Calculated properties

BaLiCuSi (space group R3m) by vdW-DF -> formation energy -0.33 eV per atom